First-principles data

formula; case; functional; remark; enthalpy of reaction at 298 K [eV]
the reaction 2 Al(C2H5)3(g) + 1/2 [Cu(Me-amd)]2(g) → CuAl2(s) + CH3CHNCH3(g) + 6 C2H4(g) + HCN(g) + 7/2 H2(g); Me-amd: N,N'-dimethylacetamidinate; ωB97M(2) with measured sublimation enthalpies and rev-vdW-DF2's formation energy of the solid; the same calculation in ωB97M-V missed its lab check; 5.86
net process consuming one MoF5(g) and 5/8 Si2H6(g) and releasing 5/4 SiF4(g) and 15/8 H2(g) per atom of solid Mo deposited; -; ωB97M-V with measured sublimation enthalpies; this method missed its lab check; -7.47